an As dangling bond (backed by two Ga and one As) near the interface of Al2O3 on As-terminated GaAs(001), 1.2 Å into the GaAs from interface 1, the upper As-terminated (001) face of GaAs against Al2O3, total charge 0, reaction: As• + H2O → As-OH + H
functional: HISS
remark: one path at one site in one model; the released atom ends up bonded, not free; not checked against measurements
initial-state energy on the reaction path, measured from the bare neutral dangling bond and isolated H2O: -0.43 eV
ΔETS vs. DB⁰ + H2O(g): 0.62 eV
relative energy of the final state (zero: separated neutral dangling bond and H2O gas molecule): -0.54 eV

near-interface Ge DB (three O back bonds) in nitrided GeO2 on Ge(001), 5.1 Å into the amorphous GeO2 from interface 1, total charge 0, reaction: Ge• + H2O → Ge-OH + H
functional: HSE06
remark: one path at one site in one model; the released atom ends up bonded, not free; an end point may not be fully relaxed; not checked against measurements
initial-state energy on the reaction path, measured from the bare neutral dangling bond and isolated H2O: -0.13 eV

a Ge dangling bond (backed by three Ge) near the interface of SiO2 on Ge(001), 1.1 Å into the Ge from interface 2, total charge 0, reaction: Ge• + H2O → Ge-OH + H
functional: HSE06
remark: one path at one site in one model; the released atom ends up bonded, not free; not checked against measurements
initial-state energy on the reaction path, measured from the bare neutral dangling bond and isolated H2O: -0.33 eV
relative energy of the final state (zero: separated neutral dangling bond and H2O gas molecule): 0.87 eV